Computed values

Task: estimate the r2SCAN result for ZnNbSc2 (P4/mmm) (on the lattice of Sc2ZrZn).
Answer: average nearest-neighbor distance 3.016 Å and average Nb-site bond length (12 nearest neighbors) 3.170 Å

Q: What does PBEsol give for In2BNP2 (Cm) (-1.5% uniaxial strain along [001]) (remark: without LO-TO splitting)?
A: The highest phonon wavenumber at q = 0 (without LO–TO splitting) is 940 cm-1.

Task: estimate the HISS result for VCs2I3F (Immm) (+3% uniaxial strain along [010]).
Answer: largest local magnetic moment (spin contribution) 2.484 μB, strain-induced change in total energy 3.475 meV atom⁻¹ and axial stress under uniaxial loading (tensile positive) 0.963 GPa

Task: estimate the HSE06 result for Ca2K2IBr5 (P1).
Answer: mean atomic volume 38 Å³ per atom

Task: estimate the MACE-MPA-0 (machine-learned potential) result for WNiF6 (R-3).
Answer: arithmetic mean of the Voigt and Reuss shear moduli 18.04 GPa, VRH-averaged elastic modulus E 44.17 GPa, C11 42.19 GPa, C12 4.78 GPa, C13 25.16 GPa and C33 74.89 GPa

Q: What does HSEsol+SOC give for Mo2TiWS8 (P-6m2)?
A: The DOS near E_F (about ±0.4 eV) is 0.094 states/eV per atom.

Q: What does PET-OMat-S (machine-learned potential) give for SnFeF6 (R-3) (remark: without LO-TO splitting)?
A: The highest phonon wavenumber at q = 0 (without LO–TO splitting) is 562 cm-1.

Task: estimate the LDA result for L1₂-ordered AgPt3.
Answer: lowest zone-center optical phonon frequency (negative if imaginary) 126.6 cm-1

Q: What does HLE16 give for CuLuO2 (P63/mmc)?
A: The electron effective mass is 0.67 m0.

Q: What does r2SCAN+D3(BJ)-ATM give for SrGeSeO6 (P312)?
A: The lowest zone-center optical phonon frequency (negative if imaginary) is 130.6 cm-1, the one-third of the trace of the high-frequency dielectric tensor is 3.308, the polarization-averaged long-wavelength refractive index is 1.819 and the birefringence n_∥ − n_⊥ relative to the optic axis is -0.156.

Task: estimate the PBEsol result for CdPtBa (Cmcm).
Answer: DOS near E_F (about ±0.4 eV) 0.456 states/eV per atom and largest normal-mode wavenumber at the simulation cell's Brillouin-zone center 149.4 cm-1

Task: estimate the PET-OMat-S (machine-learned potential) result for NbZrAg (I4mm).
Answer: formation energy 0.1 eV atom⁻¹

Q: What does r2SCAN give for Zn2NaCsSb2 (P-3m1)?
A: The mean atomic volume is 31 Å³ per atom.

Task: estimate the r2SCAN result for ordered AlAs0.25Sb0.75 (P3m1) (-1.5% uniaxial strain along [0001]).
Answer: lattice parameter a 4.284 Å, cell parameter along the c axis 13.88 Å, crystal density 4.126 g/cm³, average nearest-neighbor distance 2.585 Å, minimum first-shell distance around As 2.461 Å and maximum distance from As to its first-shell neighbors 2.568 Å

Q: What does MACE-MPA-0 (machine-learned potential) give for AlInNi2Pt2Ti2 (P-4m2)?
A: The mean atomic volume is 15 Å³ per atom.

Q: What does HSE12 give for InNi4Y (F-43m)?
A: The mean atomic volume is 14 Å³ per atom.